Simulation summary

When Ca migration by the vacancy mechanism in RhAl (Pm-3m) (on Al's site, paired with a vacancy of Al) is calculated with DFT-r2SCAN, the Bader charge on Ca in the most stable configuration is 1.18 e, the local magnetic moment on Ca in the most stable configuration is 0 μB, the relaxation volume Ω_rel of the lowest-energy state is 3.3 Å3, the d_min(Ca-Rh) in the lowest-energy configuration is 2.68 Å and the d_min(Ca-Al) in the lowest-energy configuration is 2.99 Å. When vacancy-mediated migration of Ca in Nb2N (P-31m) (on the Nb sublattice, in a pair with one Nb vacancy) is calculated with DFT-r2SCAN, the net Bader charge of the Ca atom in the transition state is 1.19 e, the magnetic moment of Ca at the transition state is 0 μB, the relaxation volume at the saddle point is 4.5 Å3 and the shortest Ca–N separation in the transition-state geometry is 2.27 Å.